DFT results

| formula | space group | method | result |
|---|---|---|---|
| SnIn₂Cu₂ | C2/c | r²SCAN | states at Fermi level with spin-orbit coupling 0.31 per eV per atom |
| Ba₂NBr | R3m | r²SCAN+rVV10 shifted to the HSE06 gap | calculated onset above band gap 0.18 eV; onset of direct absorption at 10 per μm 3.04 eV; direct absorption at 589 nm 0.00 per μm; efficiency of an ideal solar cell 0.5 μm thick by direct absorption 13.6 % |